formula & system & method & remark & minimum bond distance r_min(Ru–Al) [Å] & maximum Ru–Al bond length [Å] & length of the shortest ruthenium–ruthenium bond [Å] & Ru-Ru bond length (max) [Å] & r(Ru_surf–O_ads) [Å] \\
\hline
bare RuAl(110) & surface Ru atom (bonded to 6 Al and 4 Ru, and to O of the adsorbate; 0.1 Å above the adsorbate-free surface's top heavy atom) beside reacted MoO2Cl2 (split into Cl2MoO (on Al and Ru) and O (on Al and Ru)), coverage 1.00 per nm² & r2SCAN+rVV10 & other products may be lower & 2.52 & 2.70 & 2.84 & 3.09 & 2.23 \\